Q: What does r²SCAN give for Ti4Ni3Pt2 [C2/m, monoclinic]?
A: The ωp is 2.58 eV, the Fermi velocity vF (rms) is 2.00 ×10⁵ m/s, the figure of merit ρ0λ is 17.5 ×10⁻¹⁶ Ω m², the lowest free-carrier plasma energy is 2.00 eV, the ħω_p (max) is 3.03 eV and the resistivity × MFP along the best axis is 14.7 ×10⁻¹⁶ Ω m².

Task: estimate the r²SCAN result for Nb6V3Ni3C2 [Imm2, orthorhombic].
Answer: ωp 1.17 eV, Fermi velocity vF (rms) 1.11 ×10⁵ m/s, figure of merit ρ0λ 43.2 ×10⁻¹⁶ Ω m², lowest free-carrier plasma energy 1.00 eV, ħω_p (max) 1.32 eV and resistivity × MFP along the best axis 35.4 ×10⁻¹⁶ Ω m²

Q: What does r²SCAN give for YRhAg [P6_3/mmc, hexagonal]?
A: The ωp is 4.63 eV, the Fermi velocity vF (rms) is 5.69 ×10⁵ m/s, the figure of merit ρ0λ is 13.6 ×10⁻¹⁶ Ω m², the lowest free-carrier plasma energy is 4.09 eV, the ħω_p (max) is 4.87 eV and the resistivity × MFP along the best axis is 12.4 ×10⁻¹⁶ Ω m².

Q: What does r²SCAN give for Mg2Rh4GaSi [P4/mmm, tetragonal]?
A: The ωp is 4.74 eV, the Fermi velocity vF (rms) is 7.92 ×10⁵ m/s, the figure of merit ρ0λ is 19.4 ×10⁻¹⁶ Ω m², the lowest free-carrier plasma energy is 4.64 eV, the ħω_p (max) is 4.79 eV and the resistivity × MFP along the best axis is 19.0 ×10⁻¹⁶ Ω m².

Task: estimate the r²SCAN result for Ca2LaZn2Ga2 [R-3m, rhombohedral].
Answer: ωp 3.30 eV, Fermi velocity vF (rms) 4.75 ×10⁵ m/s, figure of merit ρ0λ 22.8 ×10⁻¹⁶ Ω m², lowest free-carrier plasma energy 2.99 eV, ħω_p (max) 3.84 eV and resistivity × MFP along the best axis 17.1 ×10⁻¹⁶ Ω m²

Task: estimate the r²SCAN result for Ti8NiRh3 [P4/mmm, tetragonal].
Answer: ωp 3.61 eV, Fermi velocity vF (rms) 3.99 ×10⁵ m/s, figure of merit ρ0λ 15.4 ×10⁻¹⁶ Ω m², lowest free-carrier plasma energy 2.29 eV, ħω_p (max) 4.12 eV and resistivity × MFP along the best axis 11.9 ×10⁻¹⁶ Ω m²

Task: estimate the r²SCAN result for Sc4In5Al2 [P2/m].
Answer: ωp 2.98 eV, Fermi velocity vF (rms) 4.02 ×10⁵ m/s, figure of merit ρ0λ 25.0 ×10⁻¹⁶ Ω m², lowest free-carrier plasma energy 2.14 eV, ħω_p (max) 3.99 eV and resistivity × MFP along the best axis 17.3 ×10⁻¹⁶ Ω m²

Task: estimate the r²SCAN result for Sr2ZrIrO6 [Fm-3m, cubic].
Answer: ωp 2.20 eV, Fermi velocity vF (rms) 2.92 ×10⁵ m/s, figure of merit ρ0λ 30.9 ×10⁻¹⁶ Ω m² and degree of spin polarization of the current -100 %

Q: What does r²SCAN give for CaPdBi [Pnma, orthorhombic]?
A: The ωp is 3.56 eV, the Fermi velocity vF (rms) is 4.91 ×10⁵ m/s, the figure of merit ρ0λ is 20.3 ×10⁻¹⁶ Ω m², the lowest free-carrier plasma energy is 3.10 eV, the ħω_p (max) is 4.20 eV and the resistivity × MFP along the best axis is 14.3 ×10⁻¹⁶ Ω m².

Q: What does r²SCAN give for BaIrZn2Sn [P4/mmm, tetragonal]?
A: The ωp is 3.38 eV, the Fermi velocity vF (rms) is 4.40 ×10⁵ m/s and the figure of merit ρ0λ is 20.4 ×10⁻¹⁶ Ω m².

Q: What does r²SCAN+rVV10 give for CsLuCuSe3 [P2_1/m, monoclinic]?
A: The ωp is 1.67 eV, the Fermi velocity vF (rms) is 2.41 ×10⁵ m/s, the figure of merit ρ0λ is 45.1 ×10⁻¹⁶ Ω m², the lowest free-carrier plasma energy is 0.70 eV, the ħω_p (max) is 2.41 eV and the resistivity × MFP along the best axis is 22.1 ×10⁻¹⁶ Ω m².

Task: estimate the r²SCAN result for Rh2PtCu [I-4m2, tetragonal].
Answer: ωp 4.90 eV, Fermi velocity vF (rms) 4.23 ×10⁵ m/s, figure of merit ρ0λ 10.3 ×10⁻¹⁶ Ω m², lowest free-carrier plasma energy 3.30 eV, ħω_p (max) 5.53 eV and resistivity × MFP along the best axis 8.82 ×10⁻¹⁶ Ω m²

Q: What does r²SCAN give for Nb3V2Ge3 [P63/mcm]?
A: The ωp is 2.04 eV, the Fermi velocity vF (rms) is 2.09 ×10⁵ m/s, the figure of merit ρ0λ is 27.2 ×10⁻¹⁶ Ω m², the lowest free-carrier plasma energy is 1.83 eV, the ħω_p (max) is 2.40 eV and the resistivity × MFP along the best axis is 21.1 ×10⁻¹⁶ Ω m².

Task: estimate the r²SCAN result for ScZrRuZn [P4mm, tetragonal].
Answer: ωp 4.01 eV, Fermi velocity vF (rms) 4.09 ×10⁵ m/s, figure of merit ρ0λ 14.0 ×10⁻¹⁶ Ω m², lowest free-carrier plasma energy 3.93 eV, ħω_p (max) 4.15 eV and resistivity × MFP along the best axis 13.8 ×10⁻¹⁶ Ω m²

Q: What does r²SCAN give for Sc5Mg2Fe2 [Cmce, orthorhombic]?
A: The ωp is 2.38 eV, the Fermi velocity vF (rms) is 2.64 ×10⁵ m/s, the figure of merit ρ0λ is 24.7 ×10⁻¹⁶ Ω m², the lowest free-carrier plasma energy is 2.26 eV, the ħω_p (max) is 2.60 eV and the resistivity × MFP along the best axis is 21.9 ×10⁻¹⁶ Ω m².

Q: What does r²SCAN give for Pt6AuB3 [P1, triclinic]?
A: The ωp is 3.54 eV, the Fermi velocity vF (rms) is 4.42 ×10⁵ m/s, the figure of merit ρ0λ is 18.8 ×10⁻¹⁶ Ω m², the lowest free-carrier plasma energy is 3.42 eV, the ħω_p (max) is 3.75 eV and the resistivity × MFP along the best axis is 16.9 ×10⁻¹⁶ Ω m².